Simulation summary

Calculations on hydrogen in rhodium with 5 ppm of iridium at 160°C with PBE with harmonic transition-state theory and trapping yield a log₁₀[D$_{app}$/(m² s⁻¹)] of -11.95 and a log₁₀[Φ/(mol m⁻¹ s⁻¹ Pa^(−1/2))] of -14.88.